DFT results

[DFT-PBEsol] MgBC (#194): volume = 8.7 Å³/atom
[r2SCAN+rVV10] Sr₃In₂P₄ (#58): volume = 26.6 Å³/atom
[r2SCAN+D4] PSBr (#40): volume = 29.0 Å³/atom
[DFT-r2SCAN] RbNaPdO₂ (#11): volume = 15.3 Å³/atom